First-principles data

Formula & Symmetry & Functional & Logarithmic derivative of the magnetic moment with respect to volume & Hydrostatic bulk modulus [GPa] & observed \\
\hline
cubic trivanadium silicide & - & DFT (r2SCAN) & -0.72 & 205 & bulk modulus 176.37 GPa (298 K, adiabatic) \\
barium lanthanum oxide (Ba$_3$LaO$_4$) & Pmn2$_1$, No. 31 & DFT (r2SCAN) & -0.55 & 52.4 & - \\
ScVN2 & R-3m & DFT (r2SCAN) & 1.62 & 237 & - \\
Sr-Ca-Pt-Ag compound Sr$_2$Ca$_6$PtAg & Fm$\bar{3}$m, No. 225 & DFT (r2SCAN) & -0.26 & 23.7 & - \\
Cr-Fe-Rh compound CrFe$_2$Rh & I$\bar{4}$m2, No. 119 & DFT (r2SCAN) & 0.87 & 162 & - \\
Sc-Zr-Al compound Sc$_4$ZrAl$_2$ & R$\bar{3}$m, No. 166 & DFT (r2SCAN) & 6.51 & 69.0 & - \\
chromium aluminum carbide (Cr$_5$Al$_2$C$_3$) & R$\bar{3}$m, No. 166 & DFT (r2SCAN) & 1.72 & 171 & - \\
C$_2$PSnV$_4$ & P$\bar{6}$m2, No. 187 & DFT (r2SCAN) & 5.92 & 182 & - \\
Y-Ga compound Y$_3$Ga$_2$ & I4/mcm, No. 140 & DFT (r2SCAN) & 0.71 & 64.0 & - \\
Sr-Rh compound Sr$_3$Rh$_2$ & Cmmm, No. 65 & DFT (r2SCAN) & -0.32 & 32.1 & - \\
Mn-Pd compound MnPd$_5$ & P$\bar{6}$2m, No. 189 & DFT (r2SCAN) & 0.15 & 167 & - \\
Ni$_3$SSe$_3$V & R3m, No. 160 & DFT (r2SCAN) & 0.84 & 45.5 & - \\
vanadium chromium carbide (VCrC$_2$) & R$\bar{3}$m, No. 166 & DFT (r2SCAN) & 1.44 & 282 & - \\
strontium cobalt arsenide (SrCo$_4$As$_{12}$) & Im$\bar{3}$, No. 204 & DFT (r2SCAN) & 1.53 & 113 & - \\
Mn6Ga5 & P63/mmc & DFT (r2SCAN) & 0.78 & 83.0 & - \\
Y-Fe-Al compound Y$_4$Fe$_4$Al & C2/m, No. 12 & DFT (r2SCAN) & 0.96 & 66.5 & - \\